DFT results

DFT (LDA) gives N_{O} in copper indium oxide (space group P6_3/mmc) (6.25% N-doped) a lattice constant a of 3.263 Å, a lattice constant c of 11.42 Å, a mean distance from the doped site to its nearest neighbour of 1.762 Å and a change in volume per atom of 0.269 %.